{"compound": "InGa3Al2N6 (indium gallium aluminum nitride)", "space_group": "No. 21", "method": "r²SCAN", "formation energy [eV/atom]": -0.84}